Computed values

amorphous SiO2 with 4.1 OH per nm², reaction [C2H3O2]* + Ru(acac)2(CO)2 → [C2H3O2]Ru(acac)2(CO)* + CO (Ru(acac)2(CO)2 = bis(acetylacetonato)dicarbonylruthenium) at a full inhibitor layer of acetic acid (bound by AcOH + OH* → C2H3O2* + H2O; 3.4 per nm²), 1.45 nm² cell by optB88-vdW//r2SCAN+rVV10 (remark: not checked against measurements; an unconfirmed saddle; one patch of a glass that a learned potential made; the slab has a lower form) → apparent activation energy relative to the separated reactants 1.01 eV
clean Cu(111), reaction RuCp2 → C10H9Ru* + H* (by C-H scission; RuCp2 = bis(cyclopentadienyl)ruthenium) at a full inhibitor layer of aniline (bound by aniline → C6H6N* + ½ H2; 5.4 per nm²), less one molecule per cell,, cell footprint 1.48 nm² by optB88-vdW//r2SCAN+rVV10 (remark: not checked against measurements; a higher saddle may lie on the way) → apparent activation energy relative to the separated reactants 2.96 eV, activation barrier from the adsorbed state 3.71 eV, transition-state energy difference between the inhibited and uninhibited surfaces (inhibited − uninhibited, each at its best site) 2.56 eV
Zr₂Al₂O₇ glass, reaction Al-O + H2O → Al-OH + H-O of one molecule with one Al-O bond, reaction at Al in 5-fold O coordination, cleaving a representative 1.82 Å bond to O that is linked to 1 Al and 2 Zr at 108° and 136° to the cleaved bond by rev-vdW-DF2 on r2SCAN+rVV10 geometries (remark: barely checked against measurements; a learned potential made the glass; other bonds change too; probably about 0.2 eV too low, to judge by coupled cluster on molecules; the search is unsure in glasses with a metal; the attacked bond doesn't fully break; a higher saddle may lie on the way) → ΔE‡ (relative to the separated gas molecule and glass) 1.47 eV
clean Ru(0001), reaction Hf(OtBu)4 → C16H35HfO4* + H* (by C-H scission; Hf(OtBu)4 = tetrakis(tert-butoxo)hafnium) at a full inhibitor layer of bis(dimethylamino)dimethylsilane (bound by SiMe2(NMe2)2 → SiC6H17N2* + ½ H2; 1.9 per nm²), less one molecule per cell,, cell footprint 1.57 nm² by rev-vdW-DF2//r2SCAN+rVV10 (remark: not checked against measurements) → apparent activation energy relative to the separated reactants -0.35 eV, activation barrier from the adsorbed state 0.84 eV, transition-state energy difference between the inhibited and uninhibited surfaces (inhibited − uninhibited, each at its best site) 1.19 eV, energy of the adsorbed products relative to the separated reactants -1.05 eV
bare W(110), reaction Ta(NMe2)5 → Ta(NMe2)4* + NMe2* (Ta(NMe2)5 = pentakis(dimethylamido)tantalum) at a full inhibitor layer of aniline (bound by aniline → C6H6N* + ½ H2; 2.0 per nm²), 1.48 nm² cell by optB88-vdW//r2SCAN+rVV10 (remark: not checked against measurements) → apparent activation energy relative to the separated reactants 0.51 eV, activation barrier from the adsorbed state 1.78 eV, transition-state energy difference between the inhibited and uninhibited surfaces (inhibited − uninhibited, each at its best site) 2.46 eV
organosilicate glass (SiCOH) with CH2 as a quarter of its bridges (modelled as Si32C16O48H32), reaction Si-C + H2 → Si-H + H-C of one molecule with one Si-C bond, mean over 3 typical bonds by r2SCAN on r2SCAN+rVV10 geometries (remark: barely checked against measurements; the glass is a bond-switching model; probably about 0.2 eV too low, to judge by coupled cluster on molecules) → ΔE‡ (relative to the separated gas molecule and glass) 3.05 eV, energy barrier relative to the most stable pre-reaction complex at the bond 3.05 eV
amorphous Si3N4 with 4.3 NH2 and 4.3 NH per nm², reaction [C5HF6O2]* + Hf(NMe2)4 → NMe2* + [C5HF6O2]Hf(NMe2)3 (Hf(NMe2)4 = tetrakis(dimethylamido)hafnium) at a full inhibitor layer of hexafluoroacetylacetone (enol) (bound by Hhfac + NH2* → C5HO2F6* + NH3; 1.7 per nm²), less one molecule per cell,, 1.16 nm² cell by optB88-vdW//r2SCAN+rVV10 (remark: not checked against measurements; from a constrained structure, not a true saddle; its edge-sharing tetrahedra may be unusually reactive; one patch of a glass that a learned potential made; the slab has a lower form) → apparent activation energy relative to the separated reactants 1.25 eV, activation barrier from the adsorbed state 2.58 eV
hydrogenated amorphous silicon carbonitride (SiCN:H) with 39% H (modelled as Si36N22C28H54), reaction Si-CH3 + H2 → Si-H + CH4 of one molecule with one Si-CH3 bond, lowest found in a search over such bonds by rev-vdW-DF2 on r2SCAN+rVV10 geometries (remark: barely checked against measurements; the glass is a bond-switching model; probably about 0.2 eV too low, to judge by coupled cluster on molecules) → ΔE‡ (relative to the separated gas molecule and glass) 2.50 eV
a-Ta₂O₅ (4.7 OH/nm²), reaction O-H* + Ru(tmm)(CO)3 → O-Ru(CO)3(tmm·H)* (Ru(tmm)(CO)3 = tricarbonyl(trimethylenemethane)ruthenium) at a full inhibitor layer of butanethiol (bound by BuSH + OH* → C4H9S* + H2O; 3.1 per nm²), less one molecule per cell,, cell footprint 1.27 nm² by HSE06-D3(BJ)//r2SCAN+rVV10 (remark: not checked against measurements; an unconfirmed saddle; one patch of a glass that a learned potential made; the slab has a lower form) → apparent activation energy relative to the separated reactants -0.12 eV, activation barrier from the adsorbed state 0.98 eV, transition-state energy difference between the inhibited and uninhibited surfaces (inhibited − uninhibited, each at its best site) -0.25 eV
TiN(111) with a full monolayer of O at the next-layer N lattice sites and 1/3 ML H bonded to O, reaction O-H* + MoO2Cl2 → O-MoO2Cl* + HCl at a full inhibitor layer of trimethoxy(propyl)silane (bound by Si(nPr)(OMe)3 + H* → SiC5H13O2* + CH4O; 1.8 per nm²), cell footprint 1.62 nm² by r2SCAN+rVV10 (remark: not checked against measurements; from a constrained structure, not a true saddle; other bonds change too; the products lie above the transition state) → apparent activation energy relative to the separated reactants -0.59 eV, transition-state energy difference between the inhibited and uninhibited surfaces (inhibited − uninhibited, each at its best site) -0.26 eV
a-Al₂O₃ (7.2 OH/nm²), reaction O-H* + MoO2Cl2 → O-MoO2Cl* + HCl at a full inhibitor layer of hexamethyldisilazane (bound by SiMe3(NHSiMe3) + H* → SiC3H9* + SiC3H11N; 2.7 per nm²), cell footprint 1.11 nm² by optB88-vdW//r2SCAN+rVV10 (remark: not checked against measurements; from a constrained structure, not a true saddle; one patch of a glass that a learned potential made; the products lie above the transition state; the slab has a lower form) → apparent activation energy relative to the separated reactants -0.11 eV
native copper oxide modeled as Cu₂O(100) with 5.6 bridging OH nm⁻², reaction Ru(tmm)(CO)3 → Ru(tmm)(CO)2* + CO (Ru(tmm)(CO)3 = tricarbonyl(trimethylenemethane)ruthenium) at a full inhibitor layer of 3-hexyne (bound by hexyne + H* → C6H11*; 2.8 per nm²), cell footprint 1.43 nm² by optB88-vdW//r2SCAN+rVV10 (remark: not checked against measurements; a higher saddle may lie on the way; an unconfirmed saddle) → apparent activation energy relative to the separated reactants 1.99 eV, activation barrier from the adsorbed state 2.65 eV, transition-state energy difference between the inhibited and uninhibited surfaces (inhibited − uninhibited, each at its best site) 1.32 eV
Al₂SiO₅ glass, reaction Si-O + NH3 → Si-NH2 + H-O of one molecule with one Si-O bond, reaction at Si in 4-fold O coordination, cleaving a representative 1.66 Å bond to O that is linked to 1 Si and 2 Al at 106° and 116° to the cleaved bond by r2SCAN on r2SCAN+rVV10 geometries (remark: barely checked against measurements; a learned potential made the glass; other bonds change too; probably about 0.2 eV too low, to judge by coupled cluster on molecules; the search is unsure in glasses with a metal; the attacked bond doesn't fully break) → ΔE‡ (relative to the separated gas molecule and glass) 2.33 eV
clean Pt(111), reaction Ru(tmm)(CO)3 → Ru(tmm)(CO)2* + CO* (Ru(tmm)(CO)3 = tricarbonyl(trimethylenemethane)ruthenium) at a full inhibitor layer of ethanol (bound by EtOH → C2H5O* + ½ H2; 4.2 per nm²), cell footprint 1.67 nm² by r2SCAN+rVV10 (remark: not checked against measurements; the reference layer relaxed to a lower form; the top may be a constrained point on the way into the layer) → apparent activation energy relative to the separated reactants 1.18 eV, transition-state energy difference between the inhibited and uninhibited surfaces (inhibited − uninhibited, each at its best site) 4.87 eV
a-HfO₂ (6.7 OH/nm²), reaction O-H* + HfCp2Cl2 → O-Hf(C5H5)2Cl* + HCl (HfCp2Cl2 = dichlorobis(cyclopentadienyl)hafnium) at a full inhibitor layer of acetic acid (bound by AcOH + OH* → C2H3O2* + H2O; 6.7 per nm²), less one molecule per cell,, cell footprint 1.19 nm² by ωB97M-V//r2SCAN+rVV10 (remark: not checked against measurements; a lower path may exist; a surface atom is drawn up, over an unknown barrier; an unconfirmed saddle; one patch of a glass that a learned potential made) → apparent activation energy relative to the separated reactants 1.02 eV, activation barrier from the adsorbed state 1.90 eV, transition-state energy difference between the inhibited and uninhibited surfaces (inhibited − uninhibited, each at its best site) 1.64 eV
amorphous silicon oxycarbide with 9% C and no H (modelled as Si42C10O64), reaction Si-C + H2O → Si-OH + H-C of one molecule with one Si-C bond, at one 1.89 Å bond picked as typical, with the attacked Si bonded to 3 O and 1 C, and the leaving C to 4 Si at angles of 107°, 114° and 117° to the bond by r2SCAN on r2SCAN+rVV10 geometries (remark: barely checked against measurements; the glass is a bond-switching model; probably about 0.2 eV too low, to judge by coupled cluster on molecules) → ΔE‡ (relative to the separated gas molecule and glass) 2.62 eV, energy barrier relative to the most stable pre-reaction complex at the bond 2.57 eV
4H-SiC(0001̄) with bilayer-height steps and H termination away from the reaction site, reaction NH3(g) → NH2* + H* (dissociative adsorption) at two neighbouring atoms of a step's edge (bare Si and bare Si), cell cross-section 2.62 nm² parallel to the surface by rev-vdW-DF2//r2SCAN+rVV10 (remark: r2SCAN+rVV10 missed its lab check on barriers; a spin crossing wasn't calculated; a structure isn't fully relaxed; its electronic state is in doubt) → TS energy vs. separated reactants -1.25 eV
porous organosilicate glass (SiCOH) with two methyl groups to three Si (modelled as Si27C18O45H54), reaction Si-CH3 + H2 → Si-H + CH4 of one molecule with one Si-CH3 bond, at one 1.83 Å bond picked as typical, with the attacked Si bonded to 3 O and 1 C, and the leaving C to 3 H and 1 Si at angles of 110°, 110° and 112° to the bond by PBE0-D3(BJ) on r2SCAN+rVV10 geometries (remark: barely checked against measurements; the glass is a bond-switching model; other bonds change too; probably about 0.2 eV too low, to judge by coupled cluster on molecules) → ΔE‡ (relative to the separated gas molecule and glass) 2.98 eV, energy barrier relative to the most stable pre-reaction complex at the bond 3.09 eV
a-InGaZnO₄ (6.9 OH/nm²), reaction MoO2Cl2 → MoO2Cl* + Cl* at a full inhibitor layer of butanethiol (bound by BuSH + OH* → C4H9S* + H2O; 5.2 per nm²), cell footprint 1.16 nm² by HSE06-D3(BJ)//r2SCAN+rVV10 (remark: not checked against measurements; an unconfirmed saddle; one patch of a glass that a learned potential made; the slab has a lower form) → apparent activation energy relative to the separated reactants 0.03 eV, activation barrier from the adsorbed state 0.53 eV
clean Mo(110), reaction Mo(cht)(CO)3 → Mo(cht)(CO)2* + CO* (Mo(cht)(CO)3 = tricarbonyl(cycloheptatriene)molybdenum) at a full inhibitor layer of pyridine (bound by pyridine → C5H4N* + ½ H2; 4.6 per nm²), cell footprint 1.54 nm² by rev-vdW-DF2//r2SCAN+rVV10 (remark: not checked against measurements; a spectator ligand has slipped on or left its metal; from a constrained structure, not a true saddle; the inhibitors move aside, over an unknown barrier; the top may be a constrained point on the way into the layer) → apparent activation energy relative to the separated reactants 2.75 eV, transition-state energy difference between the inhibited and uninhibited surfaces (inhibited − uninhibited, each at its best site) 7.69 eV
disordered RuO2 layer on Ru(0001), with 3.8 OH per nm² (a model of ruthenium's native oxide), reaction O-H* + RuO4 → O-RuO3(OH)*, 1.57 nm² cell by optB88-vdW//r2SCAN+rVV10 (remark: r2SCAN+rVV10 missed its lab check on barriers; its electronic state is in doubt; one patch of a glass that a learned potential made) → apparent activation energy relative to the separated reactants -1.10 eV